Simulation summary

At the r²SCAN, harmonic level, Ta$_{2}$Zr$_{3}$Hf$_{2}$ZnO$_{16}$ in P1 (element: Zn) shows a root-mean-square displacement of Zn along one axis at 298 K by r2SCAN of 0.088 Å.
According to r²SCAN, harmonic, Zn$_{4}$CuY in P$\bar{6}$m2 (element: Zn) has a root-mean-square displacement of Zn along one axis at 298 K by r2SCAN of 0.092 Å.